G0W0 with the Wannier-Mott model (from r2SCAN) predicts that MgCdSiSe₄ (I4̄) has a G0W0-BSE energy of the first direct exciton of 3.39 eV.
G0W0 with the Bethe-Salpeter equation (from r2SCAN) predicts that CdCl2 (P-3m1) has a G0W0-BSE energy of the first direct exciton of 5.49 eV and a computed excitonic binding energy entering the optical bandgap of 0.62 eV.